Compound	Space group	System	Functional	Remark	Result
tetragonal Ta<sub>3</sub>Ni<sub>4</sub> intermetallic	I4/mmm	-	PET-OMat-S (machine-learned potential)	-	softest optical mode frequency at q = 0 (negative if unstable) 76.22 cm-1
rhombohedral LaAu<sub>2</sub>Sn intermetallic	R-3m	-	BEEF-vdW	-	DOS within ~0.4 eV of E<sub>F</sub> 0.419 states/eV per atom
trigonal FGaS	P3m1	pressure: 2 GPa	r2SCAN+D3(BJ)	-	electron effective mass 0.28 m0
trigonal AsO<sub>6</sub>PtTl	P312	-	HSE12	-	calculated E<sub>g</sub> 2.10 eV
monoclinic Mn<sub>2</sub>IrO<sub>4</sub> (manganese iridium oxide)	P2/m	-	DFT-HSE06	-	ΔE<sub>f</sub> -1.29 eV per atom
orthorhombic ordered Ge<sub>1.5</sub>Si<sub>1.5</sub>C	Pmm2	-	DFT-PBEsol	-	R(589 nm) 36.81 %; refractive index at a wavelength of 589 nm 4.025; Im(ñ) at 589 nm 0.476; refractive index at a wavelength of 193 nm 1.347; Im(ñ) at 193 nm 2.853
VPtSe2Te2	P3m1	-	PBEsol+SOC	-	calculated E<sub>g</sub> 0.00 eV
Mn7Fe	Fm-3m	-	DFT-PBEsol	-	volume 10.3 Å^3/atom
SrGe2Se3	Immm	-	DFT-PBEsol	-	ΔE<sub>f</sub> -0.77 eV per atom
orthorhombic Cd<sub>2</sub>HgSeTe<sub>3</sub>Zn	Pmm2	-	DFT (LDA)	-	ΔE<sub>f</sub> -0.34 eV per atom
Bi4Te2S	R-3m	-	r2SCAN+D3(BJ)	-	K<sub>0</sub> 33 GPa
orthorhombic FeCo<sub>7</sub> intermetallic	Fmmm	-	DFT-PBEsol	-	DOS within ~0.2 eV of E<sub>F</sub> 1.053 states/eV per atom; electron spin polarization in an energy window around E<sub>F</sub> -67.12 %; maximum local spin moment 2.480 μ_B; total-energy difference E − E_Fm-3m 2.96 meV/atom
monoclinic ordered Zr<sub>0.5</sub>Ti<sub>0.5</sub>Se<sub>2</sub>	P2/m	(001)-plane biaxial strain: -3%, cell clamped out of plane	vdW-DF-cx	-	DOS within ~0.2 eV of E<sub>F</sub> 0.226 states/eV per atom
tetragonal ordered Cd<sub>0.4</sub>Mg<sub>0.6</sub>Se	I-4m2	-	SG4	-	calculated E<sub>g</sub> 1.44 eV
orthorhombic ClH<sub>2</sub>LiO	Pmma	-	DFT-PBEsol	-	θ<sub>D</sub> from the mean sound velocity 439.3 K
tetragonal CdMnO<sub>3</sub> (cadmium manganese oxide)	I4/mcm	-	DFT-HSE06	not the ground state	maximum local spin moment 2.923 μ_B
Co3Ga2Zn2	R-3m	on the lattice of Co3Ga2Al2	DFT-PBEsol	doubtful: the average over energy may be far from the value at the Fermi level itself, and can even change the other way	DOS within ~0.2 eV of E<sub>F</sub> 0.817 states/eV per atom
orthorhombic Na<sub>2</sub>InGaTe<sub>4</sub> (sodium indium gallium telluride)	Amm2	-	DFT-HSE06	-	calculated E<sub>g</sub> 1.21 eV
rhombohedral KBiHf<sub>2</sub>O<sub>6</sub> (potassium bismuth hafnium oxide)	R3	-	MVS	doubtful	hole effective mass (harmonic mean over directions) 3.554 m0
tetragonal SrRh<sub>4</sub>P<sub>3</sub> (strontium rhodium phosphide)	P4/mmm	+3.6% [110]/[001] shear strain	DFT-HSE06	-	calculated E<sub>g</sub> 0.00 eV
SrAg4Zn	P-6m2	+3% biaxial strain in the (0001) plane	DFT-PBEsol	-	DOS within ~0.2 eV of E<sub>F</sub> 0.428 states/eV per atom; strain energy E<sub>s</sub> 11.53 meV/atom; ⟨σ<sub>∥</sub>⟩ (tension positive) 2.692 GPa
orthorhombic Cu<sub>2</sub>PbS<sub>2</sub>Te	Imm2	-	mBEEF	-	DOS within ~0.2 eV of E<sub>F</sub> 0.736 states/eV per atom
tetragonal NbW<sub>6</sub>Al intermetallic	P4/mmm	(001) in-plane biaxial strain of +1.6%	CHGNet 0.3.0 (machine-learned potential)	-	volume 16.3 Å^3/atom
tetragonal CdMnGe (cadmium manganese germanide)	P4/nmm	with the lattice vectors of CdMnSi	DFT-HSE06	-	DOS within ~0.4 eV of E<sub>F</sub> 0.246 states/eV per atom